SrCu$_2$Se$_2$ (space group P$\bar{3}$m1, #164), (11$\bar{2}$0) surface, 10.3 Å thin film
functional: r2SCAN+D3(BJ)
calculated smallest valence-to-conduction band gap at the same k-point: 1.205 eV

NbPdSi (space group P$\bar{6}$2m, #189)
functional: r2SCAN+rVV10
cell volume per atom: 15 Å^3/atom

MgLa2Y (space group I-4m2)
functional: PBEsol
C13: 24.67 GPa
C33: 52.70 GPa
C44: 26.40 GPa
polycrystalline Poisson's ratio ν (Hill average): 0.273
polycrystalline P-wave velocity: 3.333 km s⁻¹
v$_t$ (polycrystal): 1.864 km s⁻¹

VTeI (space group P2$_1$/m, #11), free-standing 2D crystal, 2 ML
functional: rev-vdW-DF2
net magnetic moment μ: 0.7 Bohr magnetons per atom

MgCdSSe (space group Pmc2$_1$, #26), (0 1 0) surface, 14.4 Å thin film
functional: PBEsol
specific surface energy: 0.4 J/m2

antiperovskite Sr$_3$SnO (space group Pm$\bar{3}$m, #221)
functional: HSE06
calculated E$_g$: 0.2 eV

KCuCl$_2$, slab model of the (11$\bar{2}$0) surface, film thickness ~10 Å, plane indexed on the ordered lattice, Cs replacing the outermost K atoms
functional: HSE06
calculated smallest valence-to-conduction band gap at the same k-point: 4.792 eV

Sr4TiCoO8 (space group Cmmm)
functional: SOGGA
maximum local spin moment: 0.700 μ_B

ZrTi5O8 (space group Cmmm)
functional: PBEsol+DMFT
largest long-lived d-shell local moment in the paramagnetic state: 0.170 μ_B
instantaneous d-shell moment (maximum over sites): 1.438 μ_B
ratio of the quasiparticle effective mass to the band mass: 1.321

Ba$_2$Mg$_3$Ag (space group R$\bar{3}$m, #166)
functional: MS2
DOS near E$_F$ (about ±0.4 eV): 0.860 states/eV per atom

CaNbO$_4$ (space group P$\bar{1}$, #2), (1 1 0) surface, 3.7 Å thin film
functional: TASK
E$_{vac}$ − E$_{VBM}$: 6.1 eV

Zr$_{10}$Ti$_2$PdIn$_3$ (space group P4mm, #99), intermediate pair configuration
functional: r2SCAN+SOC
DOS near E$_F$ (about ±0.4 eV): 1.064 states/eV per atom

chalcopyrite AgInSe2 (space group I-42d), As substituting for Se, 1 in 20
functional: r2SCAN
remark: doubtful: the moment doesn't fit the electron count, so bands are partly filled on this k-mesh
total spin moment per cell: 0.750 μ_B
maximum local spin moment: 0.229 μ_B

Nb$_2$MoSe$_4$Te$_2$ (space group P3m1, #156), tantalum incorporated on the niobium sublattice (site 2 of 2), 12.5% Ta doping
functional: HSE06
remark: doubtful: the cells may differ in a second way, such as a distortion that only some of them made, so their differences needn't come from the stated change
total spin moment per cell: 4.443 μ_B
maximum local spin moment: 0.731 μ_B

CsLiSnCl$_6$ (space group P312, #149), (11$\bar{2}$0) surface, 13.0 Å thin film
functional: PBEsol
calculated smallest valence-to-conduction band gap at the same k-point: 1.519 eV

PtFeO2, (11-20) film, about 8 Å thick (on the ordered crystal's own axes), with Cr for the outermost Fe
functional: HSE06
net magnetic moment μ: 0.4 Bohr magnetons per atom

Ti5Si (space group R32), (10-10) surface, 7.2 Å film
functional: LDA
remark: doubtful: it includes the strain energy of another functional's geometry
specific surface energy: 2.3 J/m2

Y$_2$ZrZn$_3$ (space group P$\bar{3}$m1, #164), neutral zirconium-on-zinc antisite defect (8-fold site), 36 atoms per supercell
functional: BEEF-vdW
DOS near E$_F$ (about ±0.4 eV): 0.932 states/eV per atom

GaAl$_6$P$_2$As$_5$ (space group Imm2, #44), neutral arsenic vacancy (site 1 of 5), 28-site supercell, all Δμ = 0 relative to the elemental phases
functional: HSE06
remark: doubtful: it includes the strain energy of another functional's geometry
defect formation energy: 4.2 eV

lenaite (silver iron sulfide), copper incorporated on the silver sublattice, 1 of 16 replaced
functional: vdW-DF-cx
remark: doubtful: it includes the strain energy of another functional's geometry
ΔE$_{sub}$: -0.3 eV

KTlTe2 (space group I4/mcm), Sb substituting for Te, 1 in 16
functional: r2SCAN0
total spin moment per cell: 1 μ_B
maximum local spin moment: 0.483 μ_B

LaZr8 (space group I4/mmm), (001) surface, 9.0 Å film
functional: r2SCAN
specific surface energy: 1.4 J/m2

Ge$_6$S$_3$SeTe$_2$ (space group P1, #1), neutral sulfur vacancy (5-fold site), 24-site supercell, all Δμ = 0 relative to the elemental phases
functional: r2SCAN
remark: doubtful: it includes the strain energy of another functional's geometry
defect formation energy: 1.7 eV

TiRuRhAl (space group F$\bar{4}$3m, #216), (1 1 0) surface, 8.5 Å thin film
functional: PBEsol
specific surface energy: 2.7 J/m2

TiMo$_3$ (space group Cmmm, #65), (0 1 0) surface, 6.7 Å thin film
functional: PBEsol
specific surface energy: 2.9 J/m2

Ba4SrSn3O12 (space group Im-3m), neutral O vacancy (next to 2 Sn), 40-atom cell
functional: PBEsol
average outward relaxation of the first-neighbor shell around the defect: 0.122 Å
largest atomic shift in the host crystal: 0.541 Å

KIrS$_2$ (space group R3m, #160)
functional: PBEsol
Debye temperature from elastic constants: 311.4 K

SrMgAuAg (space group R3m, #160), (11$\bar{2}$0) surface, 9.4 Å thin film
functional: HSE06
calculated E$_g$: 0.0 eV

IrPt$_3$Ni$_3$ (space group R$\bar{3}$, #148)
functional: PBEsol
bulk modulus B: 267 GPa

Sr$_4$Si$_3$GeF$_4$ (space group Pm, #6)
functional: PET-MAD-S 1.6+D3(BJ) (machine-learned potential)
v$_t$ (polycrystal): 2.940 km s⁻¹
Debye temperature from elastic constants: 359.1 K

Ta$_3$NbC$_2$N$_2$ (space group P3m1, #156)
functional: MS-B86bl
DOS near E$_F$ (about ±0.4 eV): 0.566 states/eV per atom

rutile iridium oxide, (1 0 1) surface, 7.7 Å thin film
functional: r2SCAN+D3(BJ)
work function: 5.3 eV